DFT results

PrOs$_4$Sb$_{12}$ in Im$\bar{3}$ by r2SCAN meta-GGA → interband ε2 (3 eV) 21, interband ε2 (5 eV) 13
Ti$_3$Ni$_2$Si$_4$ in C2/m by r2SCAN meta-GGA → interband ε2 (3 eV) 14, interband ε2 (5 eV) 12
PuSn3 in Pm-3m by r2SCAN meta-GGA → interband ε2 (3 eV) 15, interband ε2 (5 eV) 7.7
Ru$_5$IrGa$_6$ in Immm by r2SCAN meta-GGA → interband ε2 (3 eV) 11, interband ε2 (5 eV) 6.0
CrFeRu2 in P4/mmm by r2SCAN meta-GGA → interband ε2 (0.5 eV) 105, interband ε2 (0.75 eV) 68, interband ε2 (1 eV) 46, interband ε2 (1.25 eV) 42, interband ε2 (1.5 eV) 41, interband ε2 (2 eV) 36
ScZn2 in Imma by r2SCAN meta-GGA → interband ε2 (3 eV) 9.2, interband ε2 (5 eV) 13
Sr$_3$MgRh$_3$ in Cmcm by r2SCAN meta-GGA → interband ε2 (0.5 eV) 37, interband ε2 (0.75 eV) 35, interband ε2 (1 eV) 23, interband ε2 (1.25 eV) 22, interband ε2 (1.5 eV) 20, interband ε2 (2 eV) 16
CrRu$_6$Al$_5$ in Cmmm by r2SCAN meta-GGA → interband ε2 (0.5 eV) 60, interband ε2 (0.75 eV) 32, interband ε2 (1 eV) 28, interband ε2 (1.25 eV) 23, interband ε2 (1.5 eV) 27, interband ε2 (2 eV) 24
LaZn in Pnma by r2SCAN meta-GGA → interband ε2 (0.5 eV) 89, interband ε2 (0.75 eV) 53, interband ε2 (1 eV) 44, interband ε2 (1.25 eV) 36, interband ε2 (1.5 eV) 36, interband ε2 (2 eV) 21
La$_2$YS$_3$ in I4/mmm by r2SCAN meta-GGA → interband ε2 (0.5 eV) 33, interband ε2 (0.75 eV) 10, interband ε2 (1 eV) 4.9, interband ε2 (1.25 eV) 3.2, interband ε2 (1.5 eV) 2.4, interband ε2 (2 eV) 1.8
NdPt$_2$B in P6$_2$22 by r2SCAN meta-GGA → interband ε2 (0.5 eV) 31, interband ε2 (0.75 eV) 37, interband ε2 (1 eV) 39, interband ε2 (1.25 eV) 32, interband ε2 (1.5 eV) 27, interband ε2 (2 eV) 18
LaIrPt in Imma by r2SCAN meta-GGA → interband ε2 (3 eV) 16, interband ε2 (5 eV) 8.9
La$_4$Sb$_2$PSe in P2/m by r2SCAN+rVV10 → interband ε2 (3 eV) 9.2, interband ε2 (5 eV) 7.6
RbPdTe in C2/m by r2SCAN+rVV10 → interband ε2 (0.5 eV) 2.4, interband ε2 (0.75 eV) 3.4, interband ε2 (1 eV) 3.1, interband ε2 (1.25 eV) 1.8, interband ε2 (1.5 eV) 0.99, interband ε2 (2 eV) 1.6
Mg$_{14}$SiBi in P$\bar{6}$m2 by r2SCAN meta-GGA → interband ε2 (0.5 eV) 118, interband ε2 (0.75 eV) 98, interband ε2 (1 eV) 79, interband ε2 (1.25 eV) 55, interband ε2 (1.5 eV) 47, interband ε2 (2 eV) 23
LiYPd$_2$P$_2$ in P$\bar{3}$m1 by r2SCAN meta-GGA → interband ε2 (0.5 eV) 32, interband ε2 (0.75 eV) 21, interband ε2 (1 eV) 15, interband ε2 (1.25 eV) 9.5, interband ε2 (1.5 eV) 7.7, interband ε2 (2 eV) 4.5
SrPd$_4$Ag in F$\bar{4}$3m by r2SCAN meta-GGA → interband ε2 (0.5 eV) 93, interband ε2 (0.75 eV) 50, interband ε2 (1 eV) 37, interband ε2 (1.25 eV) 17, interband ε2 (1.5 eV) 19, interband ε2 (2 eV) 13
Mg$_3$Rh$_2$Au in P4/mmm by r2SCAN meta-GGA → interband ε2 (0.5 eV) 51, interband ε2 (0.75 eV) 55, interband ε2 (1 eV) 36, interband ε2 (1.25 eV) 35, interband ε2 (1.5 eV) 26, interband ε2 (2 eV) 16
As₂ErNi₄ in P4₂/mnm by r2SCAN meta-GGA → interband ε2 (3 eV) 9.7, interband ε2 (5 eV) 8.5
Ca3Mg in P4/mmm by r2SCAN meta-GGA → interband ε2 (3 eV) 3.8, interband ε2 (5 eV) 2.8
Mg$_2$InGa$_9$ in P4/mmm by r2SCAN meta-GGA → interband ε2 (0.5 eV) 178, interband ε2 (0.75 eV) 176, interband ε2 (1 eV) 122, interband ε2 (1.25 eV) 69, interband ε2 (1.5 eV) 43, interband ε2 (2 eV) 20
Sc$_8$P$_3$Te$_3$S in R$\bar{3}$m by r2SCAN meta-GGA → interband ε2 (0.5 eV) 35, interband ε2 (0.75 eV) 17, interband ε2 (1 eV) 12, interband ε2 (1.25 eV) 9.4, interband ε2 (1.5 eV) 8.0, interband ε2 (2 eV) 8.7
Sc$_4$SiSe$_2$S in P2/m by r2SCAN meta-GGA → interband ε2 (0.5 eV) 12, interband ε2 (0.75 eV) 6.4, interband ε2 (1 eV) 10, interband ε2 (1.25 eV) 7.7, interband ε2 (1.5 eV) 7.5, interband ε2 (2 eV) 9.2
RuCuAl in Cmmm by r2SCAN meta-GGA → interband ε2 (0.5 eV) 39, interband ε2 (0.75 eV) 42, interband ε2 (1 eV) 31, interband ε2 (1.25 eV) 20, interband ε2 (1.5 eV) 21, interband ε2 (2 eV) 23
CaMg$_6$In$_2$ in P4/mmm by r2SCAN meta-GGA → interband ε2 (3 eV) 5.6, interband ε2 (5 eV) 2.0
Hf3CoTe in P21/m by r2SCAN meta-GGA → interband ε2 (3 eV) 14, interband ε2 (5 eV) 11
CaIr$_2$Al$_9$ in I4$_1$/amd by r2SCAN meta-GGA → interband ε2 (0.5 eV) 66, interband ε2 (0.75 eV) 46, interband ε2 (1 eV) 32, interband ε2 (1.25 eV) 30, interband ε2 (1.5 eV) 32, interband ε2 (2 eV) 27
Pd12AgAl3 in P4/mmm by r2SCAN meta-GGA → interband ε2 (0.5 eV) 119, interband ε2 (0.75 eV) 74, interband ε2 (1 eV) 39, interband ε2 (1.25 eV) 28, interband ε2 (1.5 eV) 23, interband ε2 (2 eV) 21
La4Ni2Al5 in P2/m by r2SCAN meta-GGA → interband ε2 (0.5 eV) 94, interband ε2 (0.75 eV) 59, interband ε2 (1 eV) 40, interband ε2 (1.25 eV) 29, interband ε2 (1.5 eV) 24, interband ε2 (2 eV) 18
Ca$_3$AuSn$_2$ in P4/mmm by r2SCAN meta-GGA → interband ε2 (0.5 eV) 44, interband ε2 (0.75 eV) 29, interband ε2 (1 eV) 27, interband ε2 (1.25 eV) 18, interband ε2 (1.5 eV) 13, interband ε2 (2 eV) 10
Sn$_4$SbTe$_2$Se in P2/m by r2SCAN+rVV10 → interband ε2 (0.5 eV) 25, interband ε2 (0.75 eV) 12, interband ε2 (1 eV) 21, interband ε2 (1.25 eV) 56, interband ε2 (1.5 eV) 66, interband ε2 (2 eV) 40
Mg$_7$Sn$_5$ in C2/m by r2SCAN meta-GGA → interband ε2 (0.5 eV) 26, interband ε2 (0.75 eV) 15, interband ε2 (1 eV) 17, interband ε2 (1.25 eV) 10, interband ε2 (1.5 eV) 8.6, interband ε2 (2 eV) 19